crystal; case; functional; remark; energy per metal atom referenced to the bulk phase of the metal [eV]; reaction energy for dissociation into adsorbed fragments of 4 and 2 atoms [eV]; reaction energy for dissociation into adsorbed fragments of 3 and 3 atoms [eV]
a 6-atom Pt cluster on Si(111), with one CH3 on each top Si atom; lowest form found, unreacted with the surface; rev-vdW-DF2; "the same calculation in r2SCAN+rVV10 missed its lab check; a larger cell may hold a lower, longer shape; rests on an intact structure that is metastable against reacting with the surface"; 2.38; 3.63; 1.65